Simulation summary

Y5ScAl4 intermetallic (space group P4/mmm, no. 123), (110) surface, thickness t = 10.1 Å by r2SCAN+SOC => work function Φ 3.4 eV
CaCo2Si2 (calcium cobalt silicide) (space group I4/mmm, no. 139), (100) surface, thickness t = 11.5 Å by MVS => work function Φ 4.1 eV